DFT results

crystal; system; theory; remark; NQCC C_Q for Ga-71 [MHz]
amorphous InGaZnO4 of low density (5.53 g/cm³); "Ga atom (bonded to 4 O; 3.74 Å from the defect) at an O vacancy (charge +2; the missing O was bonded to 1 Ga and 2 Zn; nearest metals Zn at 2.2 Å, Ga at 2.3 Å, Zn at 2.5 Å, Zn at 3.1 Å and Ga at 3.7 Å)"; LAK on r²SCAN geometries; "such values missed their lab check; a learned potential made the glass"; 10.5